First-principles data

Br2 Cu1 H4 O4 Pb2 (space group P4mm, tetragonal) was studied in DFT-PBEsol, where its power reflection coefficient at 589 nm equals 16.88 %, its refractive index at 589 nm equals 2.394, its extinction coefficient k at 589 nm equals 0.042, its refractive index at 193 nm equals 1.814 and its extinction coefficient k at 193 nm equals 1.623.

Hf1 Nb2 Ni4 Si8 Ta1 (space group I4mm, tetragonal) (no spin) was studied in DFT (r2SCAN) (remark: doubtful: it includes the strain energy of another functional's geometry), where its ΔE relative to the ferromagnetic (FM) start equals 31.65 meV per Ni atom.

Cs2KVBr6 (space group Fm-3m) (on the lattice of Cs2KVCl6) was studied in AM05 (remark: doubtful: the average over energy may be far from the value at the Fermi level itself, and can even change the other way), where its electronic density of states near the Fermi level (within about 0.2 eV) equals 0.704 states/eV per atom.

Ca2Al2Te5 (space group P-3m1) (+0.8% biaxial strain in the (0001) plane) was studied in r2SCAN+D3(BJ), where its V/N equals 33 Å3/atom.